Calculated properties

Formula & Space group & System & Method & Result \\
\hline
MgTaNbO6 & P-421m & W substituting for Nb, 1 in 4 & r2SCAN+D3(BJ)-ATM & net magnetic moment of the simulation cell (spin only) 1 Bohr magnetons \\
(100)-oriented NbW surface & Cmmm & film 11.3 angstroms in thickness & DFT-PBE & ⟨d$_{NN}$⟩ 2.724 angstrom; vertical distance between the film's topmost and bottommost nuclei 9.630 angstrom; separation of the closest pair of atoms 2.644 angstrom \\